compound, system, theory, remark, result
"diamond(100)-(2×1), with one H on each dimer atom, after replacing 7.9 H per nm² by F", 1.01 nm² cell, r2SCAN+rVV10, from a provisional projection, "initial mean ICOHP of intact C–C backbonds, surface C later bonded to 1 added F -10.07 eV; average back-bond ICOHP to C after surface modification (unbroken bonds, surface C with 1 added F) -10.32 eV"
"4H-SiC(0001) surface with every top-layer Si capped by one H, after 6.1 H per nm² are exchanged for I", 0.98 nm² cell, r2SCAN+rVV10, from a provisional projection; on the hexagonally stacked one of this polytype's two terraces, "mean ICOHP of the intact Si–C back bonds before modification, for surface Si bonded to 1 I of the added atoms -7.02 eV; avg. ICOHP (Si–C back bonds, intact), after modification, surface Si bound to 1 added I -7.04 eV"